crystal, space group, theory, atomic volume [Å³ per atom]
PtIn, R-3m, DFT-LDA, 16.9
AsBi2P3, Cm, rVV10, 27.0